PBEsol gives a Li2SrSe2(11-20) slab [P-3m1] (6.4-Å-thick slab) a γ_surf of 0.6 J/m2. PET-MAD-S 1.6 (machine-learned potential) predicts that a Ti4Al3(0001) slab [P6_3/m] (6.7-Å-thick slab) has a γ_surf of 1.8 J/m2. vdW-DF-cx predicts that the (100) surface of ScNi2Al2 [P4/nmm] (5.7 Å film) (remark: doubtful: it includes the strain energy of another functional's geometry) has a γ_surf of 1.9 J/m2. HISS predicts that an Ag2TlAsS4(010) slab [I222] (13.6-Å-thick slab) (remark: doubtful: it includes the strain energy of another functional's geometry) has a γ_surf of 0.1 J/m2. HSE12s+SOC gives a CaMgAuIn(110) slab [C2/m] (8.2-Å-thick slab) (remark: doubtful: it includes the strain energy of another functional's geometry) a γ_surf of 1.0 J/m2. PET-OMat-S (machine-learned potential) predicts that a NbCoNiAl(110) slab [F-43m] (6.3-Å-thick slab) has a γ_surf of 1.9 J/m2. PET-MAD-S 1.6 (machine-learned potential) predicts that the (10-10) surface of Sc4AgZn2Al [R-3m] (5.5 Å film) has a γ_surf of 1.5 J/m2. r²SCAN gives a Mn2Fe(001) slab [C2/c] (7.8-Å-thick slab) a γ_surf of 2.9 J/m2. r²SCAN+SOC gives a HfZrBi(110) slab [I4mm] (13.2-Å-thick slab) (remark: doubtful: it includes the strain energy of another functional's geometry) a γ_surf of 1.2 J/m2. PBEsol+SOC gives the (100) surface of Fe7Ir [I4/mmm] (4.0 Å film) (remark: doubtful: it includes the strain energy of another functional's geometry) a γ_surf of 2.7 J/m2. HSE06 gives a BaPd2Ga(11-20) slab [R-3m] (13.1-Å-thick slab) (remark: doubtful: it includes the strain energy of another functional's geometry) a γ_surf of 0.8 J/m2. HSE06 predicts that a PdAg(11-20) slab [P-6m2] (7.0-Å-thick slab) (remark: doubtful: it includes the strain energy of another functional's geometry) has a γ_surf of 1.2 J/m2. r²SCAN+SOC predicts that the (001) surface of LaRhBN [P4/nmm] (7.5 Å film) (remark: doubtful: it includes the strain energy of another functional's geometry) has a γ_surf of 1.0 J/m2. MACE-MPA-0 (machine-learned potential) gives a Mg2ScZn(110) slab [P4mm] (13.3-Å-thick slab) a γ_surf of 0.9 J/m2. r²SCAN predicts that the (001) surface of Pd3AuSn [C2/c] (9.2 Å film) has a γ_surf of 1.1 J/m2. LDA predicts that a NaRuPb2O6(001) slab [P2_1/c] (16.1-Å-thick slab) (remark: doubtful: it includes the strain energy of another functional's geometry) has a γ_surf of 1.1 J/m2.